formula  space group  case  theory  remark  result  experiment
Ca3LaTaV2WO12  P21  -  r²SCAN+U  -  density ρ 6.34 g cm⁻³; E_compound − E_competing phases 33 meV atom⁻¹  -
cesium chromium hydride Cs₂CrH₅  P4/mmm  -  r2SCAN  -  density ρ 3.21 g cm⁻³; E_compound − E_competing phases 10 meV atom⁻¹; cohesive energy of the solid 2.29 eV/atom  -
thallium bismuth tungsten oxide TlBiW₂O₈  C2/c  -  HSE06  -  calculated smallest direct gap 3.76 eV; calculated SOC-corrected band gap 3.48 eV  -
Bi₅Pd₂Ge₃Sb₅O₃₀  P312  -  HSE06  -  calculated smallest direct gap 2.49 eV  -
KScGa₂O₂N₂  R-3m  temperature: 300  Boltzmann equation in PET-MAD, on a structure that the potential relaxed and DFT didn't  -  fractional contribution of the wave-like channel to κph at T = 300 K from the BTE using a machine-learning potential (MLP) 1.15 %; four-phonon scattering rate normalized to the total rate for heat-carrying phonons at 300 K (BTE with MLP force constants) 7.4 %; Λ at κ_cum/κL = 0.5 (MLP-based phonon BTE, 300 K) 32.2 nm; phonon thermal conductivity along a at 300 K from the BTE with MLIP force constants 24.89 W/m·K; κL along b at 300 K (BTE, MLIP) 24.89 W/m·K; lattice thermal conductivity along [001] at 300 K obtained by solving the BTE with MLIP force constants 6.64 W/m·K  -
PbGe3Te4  R3m  -  r²SCAN+rVV10  -  magnetic moment 0.00 Bohr magnetons per atom  -
CaNiO2  R-3m  -  r2SCAN  -  density ρ 4.92 g cm⁻³; E_compound − E_competing phases 59 meV atom⁻¹; cohesive energy of the solid 5.24 eV/atom  -
LaNiO2  P4/mmm  -  r2SCAN  only rough, in a semimetal  ratio of the second-largest to the largest principal plasma energy 0.30  -
TiMoC2  C2/m  (101) surface  r2SCAN  -  vacuum work function 3.95 eV  -
Li12Mg5Al12  I-43m  -  r2SCAN  -  density ρ 1.71 g cm⁻³; E_compound − E_competing phases 74 meV atom⁻¹; cohesive energy of the solid 2.52 eV/atom; DOS at EF 0.55 per eV per atom  -
V₄CP₃  P-3m1  -  r2SCAN  -  G 114 GPa; tensile modulus 280 GPa  -
ScAsTe3  C2/m  temperature: 300  r²SCAN+rVV10  -  lattice thermal conductivity along the c axis at 300 K (BTE, r2SCAN) 1.08 W/m·K  -
TlTbSe2  R-3m  -  self-consistent phonons (a learned potential corrected by r²SCAN+rVV10, on DFT's structure as the potential relaxed it when warm)  -  dynamical stabilization temperature (SCPH, r2SCAN-corrected potential) 0.0 K; σ^A (300 K, SCPH, r2SCAN-corrected MLIP, no zero-point motion) 0.24; static-limit frequency of the lowest-lying mode that doubles the unit cell, from SCPH at 300 K with a machine-learned potential corrected to the r2SCAN level 33 cm^-1; static frequency of the lowest Γ-point optical phonon at 300 K from SCPH with an r2SCAN-corrected potential 43 cm^-1; static frequency of the softest zone-centre optic mode, when that mode is polar, from SCPH at 300 K using an r²SCAN-corrected interatomic potential 43 cm^-1; static frequency of the softest supercell mode at 300 K from SCPH with an r2SCAN-corrected MLIP 27 cm^-1  -
CdGe₆Te₇  R3m  -  r²SCAN+rVV10  -  formation enthalpy -0.08 eV/atom  -
Pt-Zn-Sn compound PtZnSn  F-43m  -  r2SCAN  -  density ρ 10.75 g cm⁻³; E_compound − E_competing phases 8 meV atom⁻¹; cohesive energy of the solid 3.96 eV/atom; DOS at EF 0.36 per eV per atom  -
BiSbAsTe3SI  Pm  -  HSE06 with spin-orbit coupling  -  HSE06 single-axis weight of the spin polarisation at the bottom of the conduction band 52 %; CB-edge spin splitting Δc from HSE06 27 meV; bandgap calculated using HSE06 with SOC 0.44 eV; HSE06 share of the spin texture along one axis near the VBM 59 %; VBM spin splitting (HSE06) 35 meV; VBM k-linear spin-splitting strength (HSE06+SOC) 1.00 eV Å  -
Cs5NiO4  Pbca  -  r²SCAN+U  -  G 7 GPa; tensile modulus 19 GPa  -
Li₂ZnIn₄Se₄S₂  P-3m1  -  HSE06  -  calculated smallest direct gap 1.62 eV; calculated SOC-corrected band gap 1.59 eV  -
K₆ZnGa₄Ge₁₇Si₁₂  F-43m  -  r2SCAN  -  density ρ 4.03 g cm⁻³; E_compound − E_competing phases 25 meV atom⁻¹; cohesive energy of the solid 3.62 eV/atom  -
tantalum zinc gallium carbide Ta₄ZnGaC  F-43m  -  r2SCAN  -  formation enthalpy -0.38 eV/atom  -
vanadium molybdenum oxide V₂Mo₃O₁₄  P3  -  HSE06  -  calculated smallest direct gap 3.43 eV  -
hafnium sulfide Hf₃S  Cmcm  -  derived from Eliashberg theory (on r²SCAN's linear response, with PBEsol's spin-orbit correction)  -  thermodynamic critical magnetic field at 0 K 23 mT  -
cesium silver telluride CsAgTe  C2/m  -  HSE06  -  calculated VBM–CBM gap 1.57 eV  -
rubidium cobalt platinum telluride Rb₂Co₂PtTe₆  P-31m  -  r2SCAN  -  V/N 31.0 A^3/atom  -
In₂Sb₂B₃N₃Te₆  P3  -  rev-vdW-DF2  -  density ρ 5.23 g cm⁻³; E_compound − E_competing phases 39 meV atom⁻¹  -
TlSbSe₂  R-3m  -  r²SCAN+rVV10  -  bulk elastic modulus 45 GPa  -
magnesium indium bromide MgInBr₃  R-3  -  r²SCAN+rVV10  -  magnetic moment 0.00 Bohr magnetons per atom  -
Nd8Th  I4/mmm  -  r²SCAN+rVV10  4f moments left out  magnetic moment 0.00 Bohr magnetons per atom  -
cubic BAs  F-43m  temperature: 300  PBEsol  -  κ_lat,c (300 K, BTE, PBEsol) 1245.94 W/m·K  thermal conductivity 1000 W/(m K)
Heusler Fe₂VAl  -  -  r2SCAN  -  static k value 72.1  -
Ta₃SeS₈  P2₁/m  (100) slab  r²SCAN+rVV10  -  vacuum work function 4.77 eV  -
zirconium titanium nitride ZrTi₃N₃  R3m  (10-17) slab  r2SCAN  -  γ_surf 1.67 J/m²  -